DFT results

| crystal | space group | measured | method | formation energy from the elements [eV/atom] |
|---|---|---|---|---|
| Mg2Hf4CN | P-3m1 | - | DFT (PBEsol) | -0.72 |
| Zr2AgCu | P4mm | - | r2SCAN meta-GGA | -0.11 |
| CaGa2P2O7 | R32 | - | r2SCAN meta-GGA | -2.18 |
| B6Si | R-3m | B6Si (phase not stated): formation enthalpy = -122 kJ/mol | r2SCAN meta-GGA | 0.04 |
| ordered Cs0.75K0.25H | Cmmm | - | DFT-LDA | -0.08 |
| Ti3Nb3Ir2 | Pmm2 | - | DFT (PBEsol) | -0.54 |
| RuAl7 | P4/mmm | - | PET-OMat-S (machine-learned potential) | -0.17 |
| Nb2NiAl3 | R-3m | - | DFT-LDA | -0.52 |